PET-MAD-S 1.6+D3(BJ) (machine-learned potential) gives BeMg3S2Se2 (space group R3m, no. 160) a bulk modulus of 59 GPa.
DFT (r2SCAN) gives GaMgZn (space group P63/mmc, no. 194) a density of 5.073 g/cm³, a mean distance to the nearest neighbour of 2.650 Å, a lattice constant a of 4.312 Å, a lattice constant c of 6.481 Å and a mean distance from the Ga site to its 3 nearest neighbours of 2.490 Å.
DFT (r2SCAN) predicts that AlGaNb2O8 (space group Cm, no. 8) has a shortest distance from O to its first shell of neighbours of 1.793 Å and a longest distance from O to its first shell of neighbours of 2.203 Å.
DFT (PBEsol) gives Ag2Cu2Ir3 (space group I4mm, no. 107) a volume of 14 Å³ per atom.
hybrid DFT (HSE06) predicts that Sr2Ga2Se5 (space group Ima2) (on the lattice of Sr2In2Se5) has a calculated band gap of 0.6 eV.
hybrid DFT (HSE06) predicts that Hf4LaO14Y3 (space group R-3m, no. 166) (-0.5% biaxial strain in the (0001) plane) has a calculated smallest direct gap of 5.221 eV, an energy relative to the unstrained cell of 0.839 meV/atom and a mean in-plane stress, positive in tension of -1.846 GPa.
MACE-MPA-0 (machine-learned potential) predicts that Au2CrNi (space group I-4m2, no. 119) has a volume of 15 Å³ per atom.
OFR2 gives Ba2Zn3 (space group R-3m, no. 166) a density of states within about 0.2 eV of the Fermi level of 1.122 states/eV per atom.
rVV10 predicts that Mo2S3Se3Ta (space group Cm, no. 8) has an energy of formation of -0.8 eV per atom.
HSE06@PBE predicts that Ag6AsPS6 (space group R3) (at 1 GPa) has a calculated band gap of 1.9 eV.
SevenNet-0 (machine-learned potential) gives MgO7Pb2Si2 (space group P-421m, no. 113) an elastic constant C44 of 26.33 GPa, a Poisson's ratio (Hill average) of 0.296, a longitudinal speed of sound in a polycrystal of 4.313 km/s, a transverse speed of sound in a polycrystal of 2.320 km/s and an elastic Debye temperature of 314.1 K.
DFT (PBEsol) gives Au2Ag2Sn (space group C2/c) an energy of formation of -0.1 eV per atom.